Crystal & Space group & System & Functional & Remark & Result \\
\hline
CHCHCHCHC* → CHCHC* + C2H2* on Mo(321) & - & - & RPBE//rev-vdW-DF2 & - & ETS − EIS, with the adsorbed reactant as initial state 0.73 eV \\
indium zinc oxide (amorphous, 1 In per 3 Zn) & - & O atom (neighbours Zn at 1.99 Å (which has 4 O), In at 2.06 Å (4 O), In at 2.18 Å (5 O), In at 2.44 Å (5 O); 2.7 Å from the defect) at an O vacancy (charge 0; the missing O was bonded to 2 In and 1 Zn; nearest metals Zn at 1.6 Å, In at 1.9 Å, In at 2.3 Å, Zn at 2.7 Å and Zn at 3.1 Å), broadened by 1 eV, energy scale aligned to the experimental peak of ZnO & LAK with a full core hole on r2SCAN geometries & such values missed their lab check; a learned potential made the glass; it may ionize in a larger cell & photon energy at which the O K-edge absorption cross section first reaches 0.25 Mb 531.23 eV; centre of gravity of the oxygen K-edge X-ray absorption spectrum over 528–548 eV 538.15 eV; energy of the sole O K-edge XANES peak 536.4 eV \\
monoclinic (P21/c) HfO2 with La on 12.5% of the cation sites and F on 6.25% of the anion sites & - & stress-free, one quasi-random Hf28La4O60F4 cell & r2SCAN & not checked against measurements & ΔE relative to the polar Pca2_1 phase -35.3 meV per formula unit \\
HfN & Fm-3m & randomly placed B atoms on N sites, 12.0 per 100 lattice sites, or 24% of the N sites & r2SCAN on PBEsol geometries & - & N(EF) 0.23 states/(eV atom) \\
gas-phase reaction SnMe3(OAc) → SnMe3 + OAc & - & - & PBE0-D3(BJ) & - & shortest Sn-O distance to the leaving ligand in the reactant 2.068 Å; largest Sn-O separation between the centre and the leaving ligand in the reactant 2.781 Å; overall Wiberg-Mayer bond order between the leaving ligand and the rest of the complex 0.61; compliance-based force constant of the bond that breaks 177 N/m; QTAIM charge of the leaving ligand in the reactant -0.73 e; electronic dissociation energy to unrelaxed fragments 422 kJ mol⁻¹ \\
reaction of the HF2⁻ anion with SiH2(OH)–SnH3 (model compound for SiGeSn) that cleaves the Si–Sn linkage in water & - & with 3 extra water molecules treated explicitly, 1 mol L⁻¹ etchant, direct pathway involving no adduct & ωB97M-V/SMD//B3LYP-D4 & this method missed its lab check & electronic energy of the third intermediate relative to the separated reactants (with the bond broken and a new group on the center) -83.9 kJ/mol; electronic energy of the fourth transition state relative to the separated reactants (2 H transfers) -46.0 kJ/mol; ΔEel(separated reactants → product complex) -149.4 kJ mol⁻¹ \\
ionizing electron–BCl2(NH2) collision producing BCl2 + NH2⁺ + 2e in the gas phase & - & - & B2GP-PLYP-D3(BJ)//ωB97X-D3(BJ) & not checked against measurements & Eth (thermochemical, 0 K) 16.80 eV \\
amorphous In-Ga-Zn oxide (In:Ga:Zn = 3:2:1) & - & O atom (bonded to 3 In; 3.01 Å from the defect) at an O vacancy (charge 0; the missing O was bonded to 2 In and 1 Ga; nearest metals In at 1.7 Å, In at 1.8 Å, Ga at 2.4 Å, In at 3.0 Å and Ga at 3.4 Å) & r2SCAN & not checked against measurements; a learned potential made the glass; with the core hole its sign may differ & ΔEB(O 1s, initial state) with respect to the pristine-film O average -0.21 eV; initial-state ΔBE(O 1s) vs. the same atom without the defect -0.19 eV \\
reaction RhO(cod)* → RhO* + cod* on Rh(211) & - & cod: 1,5-cyclooctadiene & optB88-vdW//rev-vdW-DF2 & the same calculation in rev-vdW-DF2 missed its lab check & ETS − EIS, with the adsorbed reactant as initial state 0.61 eV \\
the gas-phase dissociative electron attachment e⁻ + SnHEt → SnEt + H⁻ & - & - & r2SCAN-D4//ωB97X-D3(BJ) & not checked against measurements & Eth (thermochemical, 0 K) 1.87 eV \\
reaction cyclo[CH2CH2CH2CH2CH2CH2]* → cyclo[CH2CH2CH2CH2CH2CH]* + H* on Si-terminated hexagonal MoSi2(10-11) & - & - & rev-vdW-DF2 & this method missed its lab check & ETS − EIS, with the adsorbed reactant as initial state 1.52 eV; apparent activation energy relative to the gas-phase reactant 1.05 eV \\
an isolated pair of neutral Mo and Tc atoms & - & lowest electronic state found, relative to the separate atoms & scalar-relativistic r2SCAN & not checked against measurements; r2SCAN's free Tc atom has a configuration that isn't the lowest in CCSD(T) & interatomic potential energy U(r) at r = 1 Å 177.3 eV; interatomic potential energy U(r) at r = 1.1 Å 103.9 eV; interatomic potential energy U(r) at r = 1.2 Å 60.30 eV; interatomic potential energy U(r) at r = 1.3 Å 33.80 eV; interatomic potential energy U(r) at r = 1.4 Å 17.63 eV; interatomic potential energy U(r) at r = 1.5 Å 7.933 eV \\
TiSi2 & Fddd & C54 structure, axes b < a < c, in biaxial tension in (010), equal strains in the plane, free along its normal & r2SCAN & past the first instability in r2SCAN & lowest normal-mode frequency of a small supercell at biaxial strain ε = 10% (centre-of-mass translations omitted, negative for an unstable mode) 2.60 THz \\
ionizing electron–TiF(NH2) collision producing TiF + NH2⁺ + 2e in the gas phase & - & - & PBE0-D3(BJ)//ωB97X-D3(BJ) & not checked against measurements & Eth (thermochemical, 0 K) 15.00 eV \\
reactant complex of the gas-phase reaction Ru(dmbd)(CO)2 + Si(NH2)4 → RuH(NHSi(NH2)3)(dmbd)(CO)2 & - & singlet; second reactant: a molecular model of an amino group; surface modeled: silicon nitride; dmbd: 2,3-dimethylbutadiene & ωB97M-V//ωB97X-D3(BJ) & not checked against measurements & enthalpy relative to the separated reactants at 298 K -112.4 kJ mol⁻¹ \\
α-SnO & P4/nmm & tantalum-for-tin substitution (Ta_Sn) & HSE06 & a further charge may be stable; this method missed its lab check & lowest value of q among the stable charge states 0.00 e \\
β-Si3N4(0001) surface with 6.0 NH2/nm² and 6.0 NH/nm² & - & reaction N-H* + SiMe2(NMe2)2 → N-SiMe2(NMe2)* + HNMe2 (first ligand exchange), in-plane supercell area 1.50 nm² & ωB97M-V//r2SCAN+rVV10 with a CCSD(T) cluster correction & not checked against measurements & precursor-state adsorption energy before reaction (negative = bound) -0.65 eV; reaction energy from separated reactants to separated products -0.46 eV; energy change from separated reactants to products still adsorbed on the surface -0.81 eV; energy needed to release the adsorbed product into the gas phase 0.35 eV \\
diamond-cubic Ge & Fd-3m & substitutional rhodium (Rh_Ge), at the measured lattice, charge -1, atom: Ge with 1 Rh at 2.36 Å and 3 Ge at 2.40 to 2.47 Å, 2.4 Å from the defect & r2SCAN ΔSCF & such values missed their lab check; one k-point can split like atoms by about 0.3 eV & Ge 2p BE shift vs. pristine crystal -0.86 eV; initial-state component of the germanium 2p XPS chemical shift, referenced to the defect-free host -0.79 eV; final-state relaxation contribution to the Ge 2p BE shift from the perfect-lattice value -0.07 eV \\
a free-standing (100) film of 4 cation layers cut from anatase (I41/amd) TiO2 & - & bare & HSE06 on r2SCAN+rVV10 geometries & not checked against measurements & surface energy per unit area (mean of both faces) 0.6 J m⁻²; abs. face-to-face vacuum-level offset 0.00 eV \\
InGaZnO4 & P2/m & gallium–oxygen divacancy (V_Ga–V_O), S = 1/2 center in charge state 0 on the O site (2 Ga + 2 Zn, d_avg = 1.99 Å), symmetry close to C1, host with ordered rows of Ga and Zn & PBEsol on HSE06 geometries & - & net unpaired spin on all gallium atoms combined -0.01 electrons; net unpaired spin on all indium atoms combined 0.00 electrons; net unpaired spin on all oxygen atoms combined 0.92 electrons; net unpaired spin on all zinc atoms combined 0.09 electrons \\
wurtzite ZnO & - & aluminum-for-zinc substitution (Al_Zn), charge state +1, free-carrier scattering neglected, directionally averaged & r2SCAN + T-matrix and Boltzmann transport & this method missed its lab check on dopants that give free carriers; the defect's scattering is probably a little low & κL at room temperature with 1 × 10¹⁷ defects/cm³ 48.1 W/mK; lattice thermal conductivity at room temperature for a defect concentration of 1 × 10¹⁸ cm⁻³ 48.0 W/mK; lattice thermal conductivity at room temperature for a defect concentration of 1 × 10¹⁹ cm⁻³ 47.0 W/mK; κL at room temperature with 1 × 10²⁰ defects/cm³ 39.8 W/mK; κL at room temperature with 1 × 10²¹ defects/cm³ 20.2 W/mK \\
Si(111) bearing one Cl per top Si atom, following adsorption of 3.5 Cl per nm² & - & removal of one surface atom as SiCl3(g), 1.15 nm² slab cell & r2SCAN+rVV10 & not checked against measurements; a rebuilt layer, which a real surface needn't reach; an upper bound & minimum removal energy over the sites sampled, any ligands coming from the surface 2.23 eV \\
atomic S adsorbed on bare NiSi(010), in the setting Pnma, whose b is the shortest axis & - & coverage 0.89 per nm² & r2SCAN+rVV10 & not checked against measurements; the thin slab distorts; the surface is metastable, as it has a lower form; a bond of the surface opens & energy of adsorption, negative when adsorption is favorable -5.24 eV \\
the transition state for diffusion of O into the Al-terminated RuAl(100) surface & - & 1.4 O atoms/nm², between its most stable site on the surface and that up to 2.15 Å deep & rev-vdW-DF2 & - & maximum host-atom displacement Δr_max 1.44 Å; host strain energy E_strain 2.53 eV \\
wurtzite-structure AlN containing 8.33 at.% zinc and 8.33 at.% titanium relative to total cations & - & (0001) film, -1% biaxial strain, one Al40Zn4Ti4N48 SQS & r2SCAN+rVV10 & - & volume per cation 20.98 Å^3; c-to-a ratio 1.617; average internal parameter u 0.3803; σin-plane, mean (+ tensile, − compressive) -4.5 GPa \\
Ti5Si3 & P63/mcm & Mo migration by the vacancy mechanism, on Ti's site, paired with a vacancy of Ti & RPBE on r2SCAN geometries & the same calculation in r2SCAN missed its lab check; a lower path may be missing & activation energy of diffusion at a fixed vacancy concentration 2.86 eV \\
wurtzite AlN with Y on 8.33% of the cation sites & - & (0001) film at -3% biaxial strain, one quasi-random Al44Y4N48 cell & r2SCAN+rVV10 & this method missed its lab check & thickness coupling coefficient kt² 3.7 % \\
ligand-exchange equilibrium [CrOF4(H2O)] + HF ⇌ [CrF5(OH)] + H2O in water & - & - & ωB97M-V/SMD//B3LYP-D4 with no outer waters & not checked against measurements, and ωB97M-V/SMD's mean absolute error on binding constants is 8.1 log units & log K at 25 °C -39.8; standard molar Gibbs energy of reaction at 25 °C 227.3 kJ mol⁻¹ \\
gaseous benzotriazole & - & N atom (bonded to 2 N), isolated molecule & RPBE ΔSCF on r2SCAN+rVV10 geometries & - & EB(N 1s) (E_vac = 0, calibrated to one experimental line) 406.00 eV; N 1s binding energy shift relative to N bonded to 3 H in gas-phase NH3 0.48 eV \\
electron-induced loss of a singly charged hydrogen cation from gas-phase VH2 leaving neutral VH and 2 free electrons & - & - & CCSD(T)//ωB97X-D3(BJ) & not checked against measurements & Eth (thermochemical, 0 K) 16.15 eV \\
Ru(0001)-(2×2) with 0.25 ML of O in hcp sites & - & C atom (bonded to O and W, and to 3 Ru of the surface; one of 3 alike) of intact adsorbed W(CO)6, surface coverage 0.99 nm⁻² & r2SCAN ΔSCF on r2SCAN+rVV10 geometries & its lab check passed, but had no case like this; at best metastable, as a reacted form is lower & binding energy Eb of the carbon 1s level with respect to the Fermi energy after calibration to one experimental line 285.36 eV \\
Ta2O5 (amorphous) & - & reaction Ta-O + NH3 → Ta-NH2 + H-O of one molecule with one Ta-O bond, at one Ta–O–Ta linkage of 153°, 1.92 Å breaking bond selected for a low-energy final state, target Ta bonded to 5 O, leaving O to 2 Ta & rev-vdW-DF2 on r2SCAN+rVV10 geometries & barely checked against measurements; a learned potential made the glass; probably about 0.2 eV too low, to judge by coupled cluster on molecules; the search is unsure in glasses with a metal; the attacked bond doesn't fully break & TS energy (relative to the isolated molecule and bare glass) 1.11 eV; activation barrier ΔE‡ referenced to the molecule's most stable precursor state at the bond 1.69 eV \\